a (112̄0)-oriented trigonal In₂GaAs₃ surface (P3m1, #156) (8.4 Å film) was studied in r²SCAN (remark: doubtful: it includes the strain energy of another functional's geometry), where its specific surface energy equals 0.55 J m-2.

Within GGA-PBE, a (001)-oriented monoclinic Ni₃Sn₂Sb₂ surface (C2/m, #12) (10.2 Å film) (remark: doubtful: it includes the strain energy of another functional's geometry) is found to have a specific surface energy of 0.58 J m-2.